Zr4BN2 in P21/m | GGA-PBEsol (remark: doubtful: it relaxed to a cell whose proportions differ from the given one's by over 8%) | near-Fermi-level density of states (DOS, window half-width ≈ 0.4 eV) 0.446 states/eV per atom
orthorhombic Ca4ZnCu5Al2 in Amm2 | GGA-PBEsol | near-Fermi-level density of states (DOS, window half-width ≈ 0.4 eV) 0.478 states/eV per atom | G_VRH 38.15 GPa | Young's modulus (Voigt–Reuss–Hill average) 96.27 GPa | highest Γ-point phonon frequency of the simulation cell 268.9 1/cm | mixing energy relative to Ca2Zn3Al and Ca2Cu3Al in the P63/mmc structure -3.919 meV atom⁻¹ | Voigt-Reuss-Hill Poisson ratio ν_VRH 0.262
tetragonal Sr2CuO2ClI in I4mm | GGA-PBEsol | near-Fermi-level density of states (DOS, window half-width ≈ 0.4 eV) 0.152 states/eV per atom
cubic Hf6Al2N in Fm-3m, neutral N vacancy, 36-atom simulation cell | GGA-PBEsol | near-Fermi-level density of states (DOS, window half-width ≈ 0.4 eV) 0.739 states/eV per atom
hexagonal EuAgP in P63/mmc, neutral P vacancy, 24-atom simulation cell | GGA-PBEsol | near-Fermi-level density of states (DOS, window half-width ≈ 0.4 eV) 2.227 states/eV per atom | spin polarisation near the Fermi level 92.86 % | total magnetic moment per cell 56 μB | maximum atom-resolved spin moment 6.816 μB
monoclinic ordered SnGe1.5Si0.5C in Pm | r²SCAN | near-Fermi-level density of states (DOS, window half-width ≈ 0.4 eV) 0.197 states/eV per atom
rhombohedral Ba6PdAu2Ag in R3, neutral antisite Ag on the Au sublattice (next to 6 Ba and 1 Pd), 30-atom simulation cell | HSE06 | near-Fermi-level density of states (DOS, window half-width ≈ 0.4 eV) 0.591 states/eV per atom
filled skutterudite ThPt4Ge12, neutral Th self-interstitial, 34-atom simulation cell | SCAN+rVV10 | near-Fermi-level density of states (DOS, window half-width ≈ 0.4 eV) 0.348 states/eV per atom
BaNiCu2 in R-3m, Zn substituting for Cu, 1 in 16 | vdW-DF2 | near-Fermi-level density of states (DOS, window half-width ≈ 0.4 eV) 0.642 states/eV per atom
cubic Hf3Si in Pm-3n, Sc on the Hf site, 1 out of 24 | r²SCAN | near-Fermi-level density of states (DOS, window half-width ≈ 0.4 eV) 1.011 states/eV per atom
hexagonal molybdenum mononitride in P63/mmc, Lu on the Mo site (site 1 of 2), 1 out of 16 | HSE06 | near-Fermi-level density of states (DOS, window half-width ≈ 0.4 eV) 0.292 states/eV per atom
tetragonal La2Y2Sn2O in I4/mmm | GGA-PBEsol | near-Fermi-level density of states (DOS, window half-width ≈ 0.4 eV) 0.795 states/eV per atom
orthorhombic ordered In0.75Ga0.25Te in Cmmm, Hg on the Ga site, 1 out of 4 | mTASK | near-Fermi-level density of states (DOS, window half-width ≈ 0.4 eV) 0.365 states/eV per atom
epsilon-Fe5Al8, Hf on the Al site (12-fold site), 1 out of 16 | LAK | near-Fermi-level density of states (DOS, window half-width ≈ 0.4 eV) 0.483 states/eV per atom | spin polarisation near the Fermi level -34.63 % | total magnetic moment per cell 18.88 μB | maximum atom-resolved spin moment 2.455 μB
hexagonal Mn6IrCo in P-6m2 | HISS | near-Fermi-level density of states (DOS, window half-width ≈ 0.4 eV) 0.696 states/eV per atom
tetragonal ScW2Al4 in I4/mmm, Sn on the Al site, 1 out of 16 | HSE06 | near-Fermi-level density of states (DOS, window half-width ≈ 0.4 eV) 0.333 states/eV per atom
tetragonal CrFe2Ni5 in I4/mmm, neutral antisite Fe on the Cr sublattice, 32-atom simulation cell | GGA-PBEsol (remark: doubtful) | near-Fermi-level density of states (DOS, window half-width ≈ 0.4 eV) 0.971 states/eV per atom | spin polarisation near the Fermi level -50.00 % | total magnetic moment per cell 27.27 μB | maximum atom-resolved spin moment 2.643 μB
monoclinic titanium disilicide in C2/c, Nb on the Ti site, 1 out of 10 | GGA-PBEsol | near-Fermi-level density of states (DOS, window half-width ≈ 0.4 eV) 0.306 states/eV per atom
La8As4PSe3 in R-3m, neutral As vacancy (site 2 of 2), 32-atom cell | GGA-PBEsol | near-Fermi-level density of states (DOS, window half-width ≈ 0.4 eV) 0.469 states/eV per atom
triclinic TaNbAgF12 in P1 | r²SCAN+D3(BJ) | near-Fermi-level density of states (DOS, window half-width ≈ 0.4 eV) 0.197 states/eV per atom | mixing energy relative to Ta2AgF12 and Nb2AgF12 in the P-1 structure -0.089 meV atom⁻¹
hexagonal Nb2MoVS8 in P-6m2, P on the S site (site 2 of 4), 1 out of 24 | r²SCAN+D3(BJ)-ATM | near-Fermi-level density of states (DOS, window half-width ≈ 0.4 eV) 0.348 states/eV per atom | spin polarisation near the Fermi level -30.97 % | maximum atom-resolved spin moment 1.024 μB
purple plague (AuAl2) in Fm-3m, Ga substituting for Al, 1 in 16 | r²SCAN | near-Fermi-level density of states (DOS, window half-width ≈ 0.4 eV) 0.284 states/eV per atom
orthorhombic MgScAu2Si2 in Amm2 | r²SCAN+SOC | near-Fermi-level density of states (DOS, window half-width ≈ 0.4 eV) 0.295 states/eV per atom
tetragonal Pd6CuGa in P4/mmm, neutral interstitial C, 32-atom simulation cell | MS-PBEl | near-Fermi-level density of states (DOS, window half-width ≈ 0.4 eV) 0.824 states/eV per atom
tetragonal Cu3AsS4 in I-42m, Hg on the Cu site (site 1 of 2), 1 out of 15 | r²SCAN | near-Fermi-level density of states (DOS, window half-width ≈ 0.4 eV) 0.216 states/eV per atom
FeIrO4 in I41md | MGGAC (remark: doubtful) | near-Fermi-level density of states (DOS, window half-width ≈ 0.4 eV) 0.449 states/eV per atom | spin polarisation near the Fermi level -0.09 % | maximum atom-resolved spin moment 3.567 μB
Ti2RuAu in P4/mmm, Ta substituting for Ti, 1 in 16 | MS-B86bl | near-Fermi-level density of states (DOS, window half-width ≈ 0.4 eV) 0.776 states/eV per atom
Mg2HfGa5 in P-1, neutral Ga interstitial, 32-atom cell | GGA-PBEsol (remark: doubtful) | near-Fermi-level density of states (DOS, window half-width ≈ 0.4 eV) 0.355 states/eV per atom
tetragonal V8Zn in I4/mmm | HSE06 | near-Fermi-level density of states (DOS, window half-width ≈ 0.4 eV) 0.884 states/eV per atom
trigonal ordered Sn0.5Ge0.5 in P3m1 | SG4 | near-Fermi-level density of states (DOS, window half-width ≈ 0.4 eV) 0.145 states/eV per atom
rhombohedral In4Bi3 in R-3 | GGA-PBEsol | near-Fermi-level density of states (DOS, window half-width ≈ 0.4 eV) 0.487 states/eV per atom
tetragonal CoSi4 in I4/mmm | r²SCAN+rVV10 | near-Fermi-level density of states (DOS, window half-width ≈ 0.4 eV) 0.242 states/eV per atom